{"compound": "amorphous In-Zn oxide (In:Zn = 5:1)", "system": "O atom (bonded to 3 In; to 3 In and 1 Zn without the defect; 1.53 Å from the defect) at interstitial H (charge +1; as a hydroxyl; nearest metals Zn at 2.5 Å, Zn at 2.5 Å, In at 2.7 Å, In at 2.7 Å and In at 2.8 Å)", "method": "HSE06 on r2SCAN geometries", "remark": "such values missed their lab check; a learned potential made the glass", "¹⁷O NMR quadrupolar coupling parameter C_Q [MHz]": 2.82}
{"compound": "stibnite antimony sulfide", "space_group": "Pnma", "system": "point defect Pd(Sb), substitutional on Wyckoff letter c (multiplicity 4), sulfur coordination number 5, mean neighbour distance 2.70 Å", "method": "DD-RSH-CAM", "remark": "less sure for a partly filled d or f shell", "trap level E_t − E_v (0/+) [eV]": 0.15, "trap depth E_c − E_t (0/+) [eV]": 1.66, "trap level E_t − E_v (-/0) [eV]": 0.56, "trap depth E_c − E_t (-/0) [eV]": 1.26, "trap level E_t − E_v (3-/-) [eV]": 1.35, "trap depth E_c − E_t (3-/-) [eV]": 0.46}